Computed values

Q: What does DFT (PBEsol) give for CuNb4Te8 (space group F-43m)?
A: The energy of formation is -0.4 eV/atom.

Q: What does DFT (PBEsol) give for Tl2MnF4 (space group I4/mmm)?
A: The mean electron mass is 0.45 m_e.

Q: What does PET-MAD-S 1.6 (machine-learned potential) give for Hf2CS MAX phase (space group P63/mmc)?
A: The bulk modulus is 166 GPa.

Q: What does DFT (PBEsol) give for Al3Pt2Co3 (space group R-3m)?
A: The density of states within about 0.2 eV of the Fermi level is 0.902 states/eV per atom, the spin polarisation near the Fermi level is -56.73 % and the largest spin moment on one atom is 1.601 μB.

Q: What does SOGGA11 give for AgAlO2 (space group P63/mmc) (+2.25% shear strain between [0001] and [11-20])?
A: The energy relative to the unstrained cell is 0.187 meV/atom and the shear stress is 0.214 GPa.

Q: What does WC give for InAgSeTe (space group R3m)?
A: The density of states within about 0.2 eV of the Fermi level is 0.281 states/eV per atom.

Q: What does DFT-LDA give for Re5Ta4Ti (space group P4/mmm) (on the lattice of TiTa4Mn5)?
A: The density of states within about 0.2 eV of the Fermi level is 0.478 states/eV per atom.

Task: estimate the r²SCAN+SOC result for Ag4TiMg (space group Cmmm).
Answer: volume 17 Å³/atom

Task: estimate the DFT (r2SCAN) result for Nb5WC3N3 (space group P3m1) (-2.25% biaxial strain in the (10-10) plane).
Answer: volume 11 Å³/atom

Task: estimate the rVV10 result for C46H26Br6N8O12 (space group P-1).
Answer: longest distance from N to its first shell of neighbours 1.355 Å

Task: estimate the DFT (r2SCAN) result for AlIrF6 (space group R-3).
Answer: elastic constant C33 119.3 GPa, elastic constant C44 79.76 GPa, Poisson's ratio (Hill average) 0.187, longitudinal speed of sound in a polycrystal 4.304 km/s, transverse speed of sound in a polycrystal 2.671 km/s and elastic Debye temperature 390.8 K

Task: estimate the evGW@r²SCAN result for Cd4Mg2Se2S3Te (space group Cm) (+5.4% shear strain between [100] and [010]).
Answer: computed band gap 2.4 eV

Task: estimate the EAM (force field) result for AlCu4Pt2 (space group C2/m) (remark: doubtful: it relaxed to a cell whose proportions differ from the given one's by over 8%; without LO-TO splitting).
Answer: top optical phonon 298 cm-1

Task: estimate the hybrid DFT (HSE06) result for beta-TaNO (space group P21/c) (at 5 GPa).
Answer: computed band gap 3.2 eV
Measurements on TaNO (P21/c) at ambient pressure find a band gap of 2.4 eV (powder, metal-loaded photocatalyst).

Task: estimate the HSEsol result for CoPSe (space group P2_1/c) (at 6 GPa).
Answer: computed band gap 0.9 eV

Q: What does DFT (PBEsol) give for Cd2GeSiN4 (space group I-42m) (-1.5% biaxial strain in the (001) plane)?
A: The hole mass (harmonic mean over directions) is 1.313 m_e, the energy relative to the unstrained cell is 4.986 meV/atom and the mean in-plane stress, positive in tension is -4.060 GPa.

Task: estimate the MACE-MPA-0 (machine-learned potential) result for FeCo4 (space group R-3m).
Answer: shear modulus (Hill average) 59.10 GPa, Young's modulus (Hill average) 157.7 GPa, elastic constant C11 288.3 GPa, elastic constant C12 106.9 GPa, elastic constant C13 78.09 GPa and elastic constant C33 319.9 GPa

Task: estimate the DFT (r2SCAN) result for CsCl-type RuTi (-1.5% uniaxial strain along [111], other dimensions held).
Answer: mean distance to the nearest neighbour 2.619 Å, shortest distance from Ru to its first shell of neighbours 2.619 Å and longest distance from Ru to its first shell of neighbours 2.654 Å

Task: estimate the DFT (r2SCAN) result for TaLiS3 (space group Pnma).
Answer: mean electron mass 0.82 m_e

Task: estimate the HSE03 result for Ca6In2O (space group Fm-3m) (+1% biaxial strain in the (110) plane).
Answer: computed band gap 0.0 eV

Q: What does AM05 give for RuCa2LiO6 (space group I4/m) (+1.6% uniaxial strain along [110])?
A: The density of states within about 0.2 eV of the Fermi level is 0.494 states/eV per atom, the spin polarisation near the Fermi level is 31.21 % and the largest spin moment on one atom is 0.379 μB.

Q: What does optPBE-vdW give for AlCuNiRh (space group Pmmm)?
A: The energy of formation is -0.5 eV/atom.

Task: estimate the DFT (r2SCAN) result for Ce2Ir3PdSi4 (space group P-4m2) (at 2.5 GPa) (remark: doubtful).
Answer: volume 17 Å³/atom

Q: What does WC give for CoSbTe (space group Pmn2_1)?
A: The density of states within about 0.2 eV of the Fermi level is 0.353 states/eV per atom.